Crystal, System, Method, Remark, Piezoelectric charge coefficient (d33) [pm/V], Piezoelectric charge coefficient (d31) [pm/V], Piezoelectric charge coefficient (d15) [pm/V], "Piezoelectric strain coefficient d33,f of a laterally clamped film, along c [pm/V]"
wurtzite-phase Al₀.₆₇Sc₀.₃₃N in which arsenic occupies 8.33% of the anion positions, "0 GPa, Al₃₂Sc₁₆N₄₄As₄ quasirandom supercell, single configuration, one polar domain", PBEsol, the same calculation in r2SCAN+rVV10 missed its lab check, 12.4, -4.8, -3.2, 7.83